We ran DFT (r2SCAN) on tetragonal Cu-Au-Al compound Cu2AuAl (space group P4/mmm, no. 123) and found that its electrons per atom (filled shells, Cu 3d) is 9.8, its band centre from the Fermi level (filled shells, Cu 3d) is -3.24 eV, its electrons per atom (filled shells, Au 5d) is 9.6, its band centre from the Fermi level (filled shells, Au 5d) is -5.80 eV, its electrons per atom (filled shells, Al 3p) is 2.7 and its band centre from the Fermi level (filled shells, Al 3p) is -4.28 eV.

We ran r²SCAN+U on Ba2MnMoO6 (space group R-3m) and found that its electrons per atom (filled shells, Ba 5p) is 5.9, its band centre from the valence band top (filled shells, Ba 5p) is -12.19 eV, its electrons per atom (filled shells, Mn 3d) is 5.2, its band centre from the valence band top (filled shells, Mn 3d) is -2.75 eV, its electrons per atom (filled shells, Mo 4d) is 3.3 and its band centre from the valence band top (filled shells, Mo 4d) is -5.53 eV.